Simulation summary

Crystal; Symmetry; experiment; Theory; Result
alpha-SnS; Pnma; smallest direct gap 1.3 eV (orthorhombic); HSE06; calculated minimum direct band gap 1.32 eV
Ba2CrNpO6; P4/mmm; -; r²SCAN; formation energy per atom -3.0 eV per atom
α-TeO2; -; -; diffusion Monte Carlo on cohesion (with LDA's fixed nodes, against r²SCAN); cohesive energy correction ΔE_coh from diffusion quantum Monte Carlo -0.18 eV per atom
K3CrF6; R-3; -; r²SCAN+U; volume per atom 16 Å3/atom
CaTiSi2O6; C2/c; -; r²SCAN; volume per atom 11 Å3/atom
RbKSe; Pnma; -; r²SCAN+rVV10; formation energy per atom -1.3 eV per atom
MnTaO3F; Pmn2_1; -; r²SCAN+U; volume per atom 12 Å3/atom
LiV2O5; P21/m; -; r²SCAN+U; calculated minimum direct band gap 0.87 eV